We ran MVS on the (11-20) surface plane of Mg4PtSi2 in R-3m (4.4 Å film) and found that its mean density of states in a window of roughly ±0.2 eV centred on E_F is 0.334 states/eV per atom.
We ran PBEsol on InCuGa2O4 in P-6m2 (remark: without LO-TO splitting) and found that its highest optical phonon frequency at Γ is 714 cm-1.
We ran BEEF-vdW on a neutral tungsten vacancy (site 3 of 6) in ZrTaW14 in Cmmm (32-atom cell, from the pure elements) (remark: doubtful: it includes the strain energy of another functional's geometry) and found that its energy of formation is 3.2 eV.
We ran HSE06 on a neutral silicon-on-germanium antisite defect (site 4 of 7) in ordered Si0.5Ge0.5 in P1 (28-atom cell) and found that its computed maximum gap around the Fermi energy is 1.081 eV and its computed highest occupied to lowest unoccupied eigenvalue gap is 1.081 eV. In experiments on Si0.5Ge0.5 (alloy, amorphous), the optical gap is 1.45 eV (film, hydrogenated a-Si,Ge:H, about 50 at.% Ge, glow discharge, Tauc plot).